We ran DFT-HSE06 on the (010) facet of orthorhombic LiSrAs [#62] (9.0 Å thick film) and found that its surface energy σ is 0.71 J/m2.
We ran r2SCAN+rVV10 on the neutral V(S) defect (next to 3 Cr and 1 Ni) in tetragonal Cr4NiGaS8 [#119] (28-atom supercell) (remark: doubtful: the cells may be in different spin or electronic states, so their differences needn't come from the stated change) and found that its density of states within about 0.4 eV of the Fermi energy is 0.236 states/eV per atom and its spin polarisation near the Fermi level is 84.14 %.
When the (110) surface of Ti2ZnO [Cmcm] (8.7 Å film) is calculated with DFT-r2SCAN, the density of states within about 0.2 eV of the Fermi energy is 0.620 states/eV per atom.
We ran optB88-vdW on the (11-20) facet of hexagonal Mg4PtPdGe2 [#187] (8.8 Å thick film) (remark: doubtful: it includes the strain energy of another functional's geometry) and found that its surface energy σ is 0.78 J/m2.
We ran DFT-r2SCAN on hexagonal Mg3Pd2Ag3 [#189] and found that its density of states within about 0.4 eV of the Fermi energy is 0.310 states/eV per atom.
When Pb substituting for Ga in rock-salt GaN [Fm-3m] (1 in 27) is calculated with r2SCAN+rVV10, the calculated widest band gap in the vicinity of the Fermi level is 0.719 eV and the calculated energy of the lowest unoccupied state relative to the highest occupied state is 0.000 eV. When undoped GaN (wurtzite, P63mc) is measured, the band gap is 3.3 eV.
When tetragonal TaW8 [#139] is calculated with HISS (remark: doubtful), the density of states within about 0.4 eV of the Fermi energy is 0.287 states/eV per atom.
When the (001) surface of ZnO [Pnma] (13.0 Å film) is calculated with DFT-r2SCAN, the E_vac − E_CBM is 4.10 eV. As measured, ZnO (P63mc) has an electron affinity of 4.5 eV.
When the (010) surface of Ga2Ti2O7 [P21/c] (4.9 Å film) is calculated with MACE-MPA-0 (machine-learned potential), the surface energy σ is 0.55 J/m2.
We ran BEEF-vdW on the Zr(Y) defect in tetragonal YZnNiGe2 [#119] (1 out of 5) and found that its density of states within about 0.4 eV of the Fermi energy is 0.261 states/eV per atom.
We ran DFT-HSE06 on the (010) facet of monoclinic CsSnFBr2 [#11] (8.7 Å thick film) (remark: doubtful: the cells may differ in a second way, such as a distortion that only some of them made, so their differences needn't come from the stated change) and found that its calculated bandgap is 4.03 eV.
We ran DFT-r2SCAN on monoclinic KVS2O8 [#12] and found that its unit-cell edge length a is 8.213 angstrom, its cell parameter along the b axis is 5.162 angstrom and its c lattice constant is 7.839 angstrom.
We ran r2SCAN+rVV10 on the Cd(Cu) defect in monoclinic Hf6PdCu [#12] (1 out of 4) and found that its ΔE_sub is 0.37 eV.
When the (100) facet of tetragonal PdTi2Ge2 [#127] (12.8 Å thick film) is calculated with DFT-r2SCAN, the surface energy σ is 1.81 J/m2.
When the (311) facet of cubic VCo3 [#221] (4.2 Å thick film) is calculated with DFT-PBEsol (remark: doubtful: the cells may differ in a second way, such as a distortion that only some of them made, so their differences needn't come from the stated change), the density of states within about 0.2 eV of the Fermi energy is 1.255 states/eV per atom, the spin polarisation near the Fermi level is -44.49 % and the maximum site-projected spin moment is 1.282 μ_B.
We ran rVV10 on TiP2S6 [R3] and found that its electron effective mass is 1.70 m_e.